First-principles data

HSE06 on r2SCAN geometries run on In₂O₃ with an amorphous structure, O atom (bonded to 4 In; 3.89 Å from the defect) at interstitial H (charge +1; as a hydroxyl; nearest metals In at 2.5 Å, In at 2.5 Å, In at 2.7 Å, In at 2.8 Å and In at 2.9 Å) (remark: such values missed their lab check; a learned potential made the glass) finished: nuclear quadrupole coupling constant C_Q of ¹⁷O = -1.63 MHz
HSE06 on r2SCAN geometries run on amorphous In-Ga-Zn oxide (In:Ga:Zn = 3:1:2), O atom (bonded to 4 In; 2.10 Å from the defect) at an O vacancy (charge +2; the missing O was bonded to 3 In and 1 Zn; nearest metals Zn at 1.9 Å, In at 1.9 Å, In at 2.6 Å, In at 2.9 Å and In at 3.0 Å) (remark: such values missed their lab check; a learned potential made the glass) finished: nuclear quadrupole coupling constant C_Q of ¹⁷O = 3.26 MHz
r2SCAN with semicore states run on amorphous gallium zinc oxide with an atomic Ga:Zn ratio of 1:1, O atom (bonded to 2 Ga and 1 Zn at 1.86 to 1.96 Å) (the higher in coupling of 2 such), defect-free, melt-quenched sample 1 (remark: such values missed their lab check; a learned potential made the glass) finished: nuclear quadrupole coupling constant C_Q of ¹⁷O = 6.51 MHz
LAK on r2SCAN geometries run on amorphous InGaZnO₄ with a low mass density of 4.75 g cm⁻³, O atom (bonded to 2 In, 1 Ga and 1 Zn; 3.20 Å from the defect) at interstitial H (charge +1; as a hydroxyl; nearest metals Zn at 2.5 Å, In at 2.6 Å, Zn at 2.6 Å, In at 2.8 Å and In at 3.0 Å) (remark: such values missed their lab check; a learned potential made the glass) finished: nuclear quadrupole coupling constant C_Q of ¹⁷O = -1.61 MHz
r2SCAN with semicore states run on a-InGaZnO (In:Ga:Zn = 1:3:2), O atom (bonded to 1 In, 1 Ga and 1 Zn at 1.82 to 2.08 Å), defect-free, melt-quenched sample 5 (remark: such values missed their lab check; a learned potential made the glass) finished: nuclear quadrupole coupling constant C_Q of ¹⁷O = 5.57 MHz
LAK on r2SCAN geometries run on a-InGaZnO (In:Ga:Zn = 1:3:6), O atom (bonded to 1 Ga and 2 Zn; 3.27 Å from the defect) at interstitial H (charge +1; as a hydroxyl; nearest metals Zn at 2.4 Å, Ga at 2.5 Å, Zn at 2.6 Å, Zn at 2.8 Å and Zn at 2.9 Å) (remark: such values missed their lab check; a learned potential made the glass) finished: nuclear quadrupole coupling constant C_Q of ¹⁷O = 5.08 MHz
LAK on r2SCAN geometries run on a-InGaZnO (In:Ga:Zn = 5:1:6), O atom (bonded to 2 In and 2 Zn; 3.79 Å from the defect) at interstitial H (charge -1; as a hydroxyl; nearest metals Zn at 2.4 Å, Zn at 2.5 Å, In at 2.7 Å, Zn at 2.9 Å and Zn at 3.3 Å) (remark: such values missed their lab check; a learned potential made the glass; it may ionize in a larger cell; metals trap two of the electrons, and in HSE06 such forms are almost never as stable as charge +1) finished: nuclear quadrupole coupling constant C_Q of ¹⁷O = -1.29 MHz
r2SCAN run on amorphous In-Ga-Zn oxide (In:Ga:Zn = 5:1:3), O atom (bonded to 1 In and 2 Zn; 3.46 Å from the defect) at an O vacancy (charge 0; the missing O was bonded to 1 Ga and 2 Zn; nearest metals Ga at 1.6 Å, Zn at 1.7 Å, Zn at 1.7 Å, Zn at 3.0 Å and Zn at 3.2 Å) (remark: such values missed their lab check; a learned potential made the glass) finished: nuclear quadrupole coupling constant C_Q of ¹⁷O = -1.92 MHz, electric-field-gradient (EFG) asymmetry η = 0.47
LAK on r2SCAN geometries run on amorphous gallium zinc oxide with an atomic Ga:Zn ratio of 2:1, O atom (bonded to 2 Ga and 1 Zn; 3.11 Å from the defect) at an O vacancy holding one H (charge -1; as H on metal; the missing O was bonded to 3 Ga; nearest metals Ga at 1.9 Å, Ga at 1.9 Å, Ga at 2.3 Å, Zn at 3.2 Å and Ga at 3.3 Å) (remark: such values missed their lab check; a learned potential made the glass; metals trap two of the electrons, and in HSE06 such forms are almost never as stable as charge +1) finished: nuclear quadrupole coupling constant C_Q of ¹⁷O = 4.44 MHz
LAK on r2SCAN geometries run on a-InGaZnO (In:Ga:Zn = 1:2:1), O atom (bonded to 1 In, 1 Ga and 2 Zn at 1.91 to 2.27 Å), defect-free, melt-quenched sample 3 (remark: such values missed their lab check; a learned potential made the glass) finished: nuclear quadrupole coupling constant C_Q of ¹⁷O = 3.33 MHz
r2SCAN run on amorphous In-Ga-Zn oxide (In:Ga:Zn = 10:1:1), O atom (bonded to 4 In at 2.15 to 2.42 Å), defect-free, quenched sample 1 (remark: such values missed their lab check; a learned potential made the glass) finished: nuclear quadrupole coupling constant C_Q of ¹⁷O = -3.41 MHz, electric-field-gradient (EFG) asymmetry η = 0.82
LAK on r2SCAN geometries run on amorphous indium gallium oxide with an atomic In:Ga ratio of 1:5, O atom (bonded to 3 Ga; 3.94 Å from the defect) at an O vacancy (charge +2; the missing O was bonded to 4 Ga; nearest metals Ga at 2.2 Å, Ga at 2.2 Å, Ga at 2.5 Å, Ga at 2.7 Å and Ga at 3.5 Å) (remark: such values missed their lab check; a learned potential made the glass) finished: nuclear quadrupole coupling constant C_Q of ¹⁷O = 4.25 MHz